formula	symmetry	case	functional	remark	result
a-SiO₂ (4.1 OH/nm²)	-	reaction O-H* + O-BF2* → (O)2BF* + HF (later ligand exchange; following O-H* + BF3 → O-BF2* + HF; the grafted B is bonded to one O and one OH of the surface), 1.45 nm² cell	RPBE//r2SCAN+rVV10	r2SCAN+rVV10 missed its lab check on barriers; one patch of a glass that a learned potential made	reaction barrier 1.17 eV; reverse activation energy relative to the adsorbed products 0.62 eV
AlSc	Pm3̄m, cubic	Hf_Al	optB86b-vdW on r2SCAN geometries	not checked against measurements	dissolution energy of Hf with elemental bulk Hf and Al as reference states 0.86 eV